Simulation summary

L12 NbRu3 / DFT-PBEsol / bulk modulus B 298 GPa
hexagonal InGaS2 (P-6m2, No. 187) / MACE-MPA-0+D3(BJ) (machine-learned potential) / bulk modulus B 24 GPa